DFT results

1. wurtzite aluminium nitride in #186, germanium atom occupying a nitrogen lattice site, charge 0, spin 1/2, about C1 symmetry, nucleus: Al with 3 N at 1.87 to 1.89 Å and 1 Ge at 2.24 Å, 2.24 Å from the atom with the most spin: DD-PBE0 on HSE06 geometries (remark: the isotropic part lacks core polarization) isotropic ²⁷Al hyperfine coupling a -9.32 MHz, axial ²⁷Al hyperfine coupling b (A∥ = a + 2b) 1.98 MHz